FeGe2 (I4/mcm), Ru substituting for Fe, 1 in 8
functional: r²SCAN
lattice constant a: 5.934 Å
lattice constant c: 4.962 Å
mean distance from the doped site to its 10 nearest neighbours: 2.581 Å
change in volume per atom: 1.433 %